Simulation summary

Within r²SCAN, HfZr2GeO8 (I4/mmm) is found to have a density of 7.425 g/cm³, a mean distance to the nearest neighbour of 2.132 Å, a lattice constant a of 5.008 Å, a lattice constant c of 10.01 Å and a mean distance from the Ge site to its 8 nearest neighbours of 2.114 Å. AgBiSe2 (R3m) was studied in PBEsol, where its density equals 6.642 g/cm³, its mean distance to the nearest neighbour equals 2.667 Å, its lattice constant a equals 4.738 Å, its lattice constant c equals 18.32 Å and its mean distance from the Se site to its 4 nearest neighbours equals 2.741 Å. Experimentally, AgBiSe2 (P-3m1) has a density of 7.95 g/cm³ (300 K, X-ray density). Bi2TeO6 (Cmce) (-1% uniaxial strain along [010]) was studied in r²SCAN, where its volume equals 13 Å³/atom. Mn2GeBr6 (C2/m) was studied in rVV10, where its volume equals 28 Å³/atom. beta-O (R-3m) was studied in LDA, where its largest spin moment on one atom equals 1.000 μB and its energy relative to the C2/m structure equals 11.12 meV/atom. Within PBEsol+DMFT, Tl2RhCl2Br4 (C2/m) is found to have a largest lasting moment of a d shell in the paramagnet of 0.194 μB, a largest instantaneous moment of a d shell of 1.249 μB and a mass enhancement of the quasiparticles of 1.091. Within HSE06, CaLaY2Te4 (P2/m) (+1.6% [001] uniaxial strain) is found to have a computed band gap of 0.0 eV. Within PBEsol, YInPt2O7 (Imma) is found to have a hole mass (harmonic mean over directions) of 1.451 m_e, a shear modulus (Hill average) of 98.20 GPa, a Young's modulus (Hill average) of 255.1 GPa, a Poisson's ratio (Hill average) of 0.299 and a longitudinal speed of sound in a polycrystal of 6.101 km/s.